First-principles data

| crystal | symmetry | system | method | electronic density of states near the Fermi level (within about 0.4 eV) [states/eV per atom] |
|---|---|---|---|---|
| Hf4RhAu | P4/mmm | Ti substituting for Hf (13-fold site), 1 in 16 | rev-vdW-DF2 | 0.611 |